First-principles data

- a-HfO2 with an OH site density of 6.7 sites/nm², reaction O-H* + MoO2Cl2 → O-MoO2Cl* + HCl at a full inhibitor layer of bis(dimethylamino)dimethylsilane (bound by SiMe2(NMe2)2 + H* → SiC4H12N* + C2H7N; 1.7 per nm²), lateral cell area 1.19 nm², under 10 Pa of gas: transition-state theory on optB88-vdW//r2SCAN+rVV10 (remark: not checked against measurements; a structure isn't fully relaxed; from a constrained structure, not a true saddle; one patch of a glass that a learned potential made; with estimated vibrations) Arrhenius activation energy of the reaction from the adsorbed state at 400 °C 0.76 eV, log10[k(400 °C)/s⁻¹] for the adsorbed precursor state reacting 7.5, common logarithm of the rate coefficient for the reverse process (per second) at 400 °C 12.4, log10 of the probability of reaction per gas-surface collision at 400 °C 0.0